Computed values

formula; case; method; remark; vacuum level difference between the polar faces (positive minus negative) [eV]
unsupported 10-cation-layer (111) slab cleaved from ferroelectric o-ZrO2 (Pca21); polar axis ∥ c, adsorbate-free; LDA on r2SCAN+rVV10 geometries; "not checked against measurements; it may have no barrier to the lower form; only metastable"; -3.02
a free-standing (0001) film of 6 cation layers cut from wurtzite (P63mc) ZnO; 2×2 cell, with 4 × (OH⁻ added on the positive face and H⁺ added on the negative face) per 36 Å² cell; r2SCAN on r2SCAN+rVV10 geometries; "not checked against measurements; unsure, as the film's gap is nearly or fully closed in r2SCAN+rVV10; without spin, though a triplet is lower in r2SCAN+rVV10; some molecules are loosely bound and turn easily; sensitive to the arrangement of H"; -0.03
a free-standing (111) film of 5 cation layers cut from polar orthorhombic (Pca21) Hf0.5Zr0.5O2; polar axis c, Hf and Zr in alternate planes, with 1 × (O replaced by N on the positive face and H⁺ added on the negative face) per 45 Å² cell; PBEsol on r2SCAN+rVV10 geometries; "not checked against measurements; sensitive to the arrangement of H"; 0.49
6-cation-layer free-standing (0001) slab of hexagonal wurtzite AlN (P63mc); 2×2 cell, with 1 × (Cl⁻ added on the positive face and H⁺ added on the negative face) per 33 Å² cell, faces named by its polarization as cut; LDA on r2SCAN+rVV10 geometries; "not checked against measurements; the film left that phase as it relaxed, and what it became depends on the search; sensitive to the arrangement of H"; 3.80
a free-standing (0001) film of 6 cation layers cut from wurtzite (P63mc) GaN; 2×2 cell, with 3 × (OH⁻ added on the positive face and H⁺ added on the negative face) per 35 Å² cell; r2SCAN on r2SCAN+rVV10 geometries; "not checked against measurements; sensitive to the arrangement of H"; 0.88
unsupported 8-cation-layer (011) slab cleaved from ferroelectric o-HfO2 (Pca21); polar axis along c, 3 O per surface replaced by 2 F each, per 37 Å² cell; PBEsol on r2SCAN+rVV10 geometries; not checked against measurements; -0.56